Computed values

gas-phase dissociative ionization e⁻ + TMCTS → C3H13O4Si4 (SMILES C[SiH]1O[SiH]O[SiH](C)O[SiH](C)O1) + CH3⁺ + 2 e⁻, parent molecule: 2,4,6,8-tetramethylcyclotetrasiloxane by r2SCAN-D4//ωB97X-D3(BJ) (remark: not checked against measurements) → thermodynamic threshold (T = 0 K) 13.89 eV
vapor-phase ligand metathesis of SiHCl3 with Al(CH3)3 giving SiCl3CH3 and AlH(CH3)2 by PW6B95-D3(BJ)//ωB97X-D3(BJ) (remark: not checked against measurements) → molar reaction enthalpy ΔrH at T = 298 K -17.9 kJ mol⁻¹
the reaction Ru(C6H6)(chd)* → Ru(cyclo[CH2CHCHCHCHCH])(C6H6)* + H* on Ru(10-15), chd: 1,3-cyclohexadiene by harmonic transition-state theory on r2SCAN+rVV10//rev-vdW-DF2 (remark: the same calculation in rev-vdW-DF2 missed its lab check on barriers; DFT didn't follow the whole path) → log10 of the forward rate constant in s⁻¹ at 200 °C 8.8, log10 of the forward rate constant in s⁻¹ at 300 °C 9.5, log10 of the forward rate constant in s⁻¹ at 400 °C 9.9, log10 of the site-normalized backward rate constant in s⁻¹ at unit coverages, 300 °C -9.7, log10 of the probability of reaction per surface impingement from the gas at 300 °C 0.0
amorphous SiO2 surface with Si-CH3 species at an areal density of 4.1 nm⁻², Cl atom (in Cl3Hf; bonded to Hf; one of 3 alike) of reacted HfCl4 (split into Cl3Hf (on O) and Cl (on Si)), adsorbed at an areal density of 0.69/nm² by PBEsol ΔSCF on r2SCAN+rVV10 geometries (remark: not checked against measurements; one small patch, and a learned potential made the glass; other products may be lower) → ΔBE(Cl 2p3/2) vs. Cl bonded to Hf in HfCl4(g) -1.44 eV
gas-phase reaction ZnCl(OEt) → ZnCl(OH) + C2H4 by r2SCAN-D4//PBE0-D3(BJ) (remark: not checked against measurements) → enthalpy of activation at 298 K (one step) 231.2 kJ mol⁻¹
gas-phase reaction Bi(iBu)3 → Bi(iBu)2 + iBu by r2SCAN-D4//PBE0-D3(BJ) (remark: not checked against measurements) → ΔH_diss(298 K) of the bond 183.0 kJ mol⁻¹
interstitial H in amorphous InGaZnO4, 168-atom sample no. 6 by HSE06 (remark: a learned potential made the glass; the activation energy is too high, to judge by measurements) → Em (long-range, from the deepest site), q = +1 1.39 eV
Al2O3 on (0001)-oriented SiC (4H polytype), C atom (bonded to 1 O at 1.46 Å and 3 Si at 1.88 to 1.90 Å; 1.0 Å into the 4H-SiC from the interface at the C face (000-1) of 4H-SiC) in a stack by r2SCAN ΔSCF on HSE06 geometries (remark: atoms' shifts narrowly missed their lab check; one small model of the interface) → ΔEB(C 1s) referenced to the average line position inside the 4H-SiC layer 1.70 eV